{"formula": "amorphous InGaZnO4 of low density (4.75 g/cm³)", "case": "O atom (bonded to 2 Ga and 1 Zn; 2.98 Å from the defect) at an O vacancy (charge 0; the missing O was bonded to 2 In and 1 Ga; nearest metals Ga at 1.4 Å, In at 1.7 Å, In at 2.3 Å, Ga at 3.3 Å and Zn at 3.8 Å)", "xc": "HSE06 on r²SCAN geometries", "remark": "such values missed their lab check; a learned potential made the glass", "¹⁷O quadrupolar coupling constant C_Q [MHz]": 5.66}
{"formula": "monoclinic HfO2", "sg": "P21/c", "case": "As on O's site, charge 0, spin 1/2, on the O site with 3 Hf at a mean 2.08 Å, about C1 symmetry, nucleus: Hf with 6 O at 2.02 to 2.24 Å and 1 As at 2.79 Å, 2.79 Å from the atom with the most spin", "xc": "r²SCAN on HSE06 geometries", "remark": "this charge is never the stable one", "spin density integrated over the atom's Voronoi cell [electrons]": 0.039}
{"formula": "alpha-quartz SiO2", "sg": "P3221", "case": "Hf on Si's site next to interstitial H, charge 0, spin 1/2, about C1 symmetry, nucleus: Hf with 4 O at 1.91 to 1.93 Å and 1 H at 2.34 Å, part of the defect, 2.34 Å from the atom with the most spin", "xc": "PBEsol on HSE06 geometries", "remark": "this charge is never the stable one; the isotropic part lacks core polarization", "Hf-177 isotropic HFCC [MHz]": 3.48, "¹⁷⁷Hf anisotropic hyperfine parameter b (A∥ = a + 2b) [MHz]": 4.51}
{"formula": "diamond cubic silicon", "case": "Fe interstitial complexed with Ga on a lattice site, charge 0, spin 3/2, about C3v symmetry, nucleus: Fe with 9 Si at 2.44 to 2.80 Å and 1 Ga at 2.49 Å, part of the defect and with the most spin", "xc": "hybrid DFT (HSE06)", "remark": "transition-metal guests' couplings missed their lab check; the orbital term is left out, and may be large", "A_iso(⁵⁷Fe) [MHz]": -14.6, "iron-57 axial hyperfine constant (A∥ − A_iso)/2 [MHz]": 3.14}